First-principles data

Q: What does LAK on r²SCAN geometries give for an O atom (bonded to 2 In and 1 Zn; 3.74 Å from the defect) at interstitial H (charge +1; as a hydroxyl; nearest metals Ga at 2.4 Å, In at 2.7 Å, Zn at 2.9 Å, In at 2.9 Å and Zn at 3.2 Å) in amorphous InGaZnO4 of low density (4.75 g/cm³) (remark: such values missed their lab check; a learned potential made the glass)?
A: The ¹⁷O quadrupolar coupling constant C_Q is 4.64 MHz.